Formula	Space group	Case	Theory	Remark	Result
reaction Rh(EtCp)(chd)(g) + 9/4 CH3CH2OH(g) → Rh(s) + 9/4 CH2CO(g) + 13/2 C2H4(g)	-	chd: 1,3-cyclohexadiene	RPBE//rev-vdW-DF2	this method missed its lab check, putting depositions too far uphill	ZPE-uncorrected reaction energy (electronic energies only) 4.86 eV; reaction free energy at 200 °C with each gas at 1 bar -0.35 eV; reaction free energy at 300 °C with each gas at 1 bar -1.29 eV; reaction free energy at 400 °C with each gas at 1 bar -2.23 eV
gas-phase ion-pair formation e⁻ + YCl2(OMe) → YCl(OMe)⁺ + Cl⁻ + e⁻	-	-	CCSD(T)//ωB97X-D3(BJ)	not checked against measurements	thermochemical threshold Eth(0 K) 7.79 eV
gas-phase dissociative ionization e⁻ + RuCp(dmpd) → RuCp⁺ + dmpd + 2 e⁻	-	dmpd: 2,4-dimethylpentadienyl	ωB97M-V//ωB97X-D3(BJ)	not checked against measurements	thermochemical threshold Eth(0 K) 10.80 eV
c-Si	-	Cl interstitial paired with a substitutional Sb atom, charge 0, C1 symmetry, local vibrational mode: the only one	PBEsol at r2SCAN's lattice	may depend on the cell's size and k-points	harmonic frequency ω 519 cm^-1
clean TiN (100) facet	-	reaction thiophene → C4H3S* + H* (by C-H scission, with the H going to the surface's N), 1.16 nm² cell	RPBE//r2SCAN+rVV10	not checked against measurements; its electronic state is in doubt	final-state energy with products adsorbed, relative to reactants at infinite separation 1.13 eV
clean (1̄11)-oriented slab of monoclinic HfO₂	-	reaction Hf* + 2 In(CH3)3(g) → [2 In in Hf's place, with 2 CH3 adsorbed]* + Hf(CH3)4(g) at a top Hf atom (originally bonded to 6 O), 1.31 nm² cell	RPBE//r2SCAN+rVV10	not checked against measurements	energy change of the conversion reaction 3.75 eV
pristine W(110) compared with an amorphous Si₃N₄ surface carrying 4.3 NH₂ and 4.3 NH groups per nm²	-	initial uptake of Mo(CO)6 after the inhibitor N,N-dimethylaniline (100 Pa; a full layer wherever it stays), precursor at 10 Pa	transition-state theory on optB88-vdW//r2SCAN+rVV10 (no better than guessing on published processes)	r2SCAN+rVV10 missed its lab check on sticking probabilities; first steps on ideal surfaces, not a film's selectivity; one patch of a glass that a learned potential made; the slab has a lower form; this approach missed its lab check on selectivity; uptake on W(110) may be too low	log10 of the ratio of the uptake rate on W(110) to that on Si₃N₄ at 150 °C 4.8; log10 of the ratio of the uptake rate on W(110) to that on Si₃N₄ at 250 °C 3.4; log10 of the ratio of the uptake rate on W(110) to that on Si₃N₄ at 350 °C 2.5
vacuum-separated Hf₀.₅Zr₀.₅O₂ (1̄11) slab containing 5 cation layers and constructed from the monoclinic structure (space group P21/c)	-	Hf and Zr in alternate planes, at +3% biaxial strain, bare	one-shot HSE06 on r2SCAN+rVV10 orbitals and geometries	not checked against measurements; the k-mesh can miss a band edge	VBM depth below the mean vacuum level of the two faces 7.46 eV; average electron affinity (EA) of the top and bottom surfaces 2.21 eV; computed energy gap (counting any surface states) 5.2 eV
N on O's site in amorphous Ga-Zn oxide (Ga:Zn = 1:1)	-	at an O site originally bonded to Ga at 1.89 Å, Zn at 1.94 Å, Zn at 1.97 Å, Zn at 2.05 Å, Fermi level at the conduction band minimum, against ½N2 and ½O2	HSE06 (relaxed in HSE06)	a learned potential made the glass; not checked against measurements, and a related check on crystals missed; one site in one model	formation energy at charge +1 6.17 eV; formation energy at charge 0 4.75 eV; formation energy at charge -1 3.10 eV
isolated system of one neutral copper atom and one neutral molybdenum atom	-	lowest electronic state found	scalar-relativistic r2SCAN	-	ε_HOMO(R = 2.2 Å) -4.44 eV
TiCl₄ on a suspended single layer of WSe₂	-	coverage 0.66 per nm², intact	RPA+rSE@PBEsol//r2SCAN+rVV10	not checked against measurements	E_ads (negative for stable adsorption) -0.47 eV
Re2Al	I4/mmm	randomly placed Re atoms on Al sites, 6.2 per 100 lattice sites, or 19% of the Al sites	DFT (PBEsol)	-	typical dNN(Al–Al) 2.94 Å; typical distance d(Al–Re) to the closest Re atom 2.62 Å; typical dNN(Re–Re) 2.62 Å